Formula & Symmetry & System & Theory & Distance from the Ar atom to its nearest neighbour, Al (charge 0) [Å] \\
\hline
cubic ordered Ga0.875Al0.125As & F-43m, no. 216 & interstitial argon, atomically ordered alloy & DD-RSH-CAM & 2.54 \\